At the DFT (PBEsol) level, GaB5Sb2As4 [Cm] (remark: doubtful: it includes the strain energy of another functional's geometry) shows an E_mix (ref. GaB5As6 and GaB5Sb6, both Cm) of 40.95 meV atom⁻¹.